Simulation summary

Calculations on trigonal ordered CdS0.5Se0.5 [P3m1, no. 156] with PET-OMAD-S+D3(BJ) (machine-learned potential) yield an atomic volume of 25.6 Å^3/atom.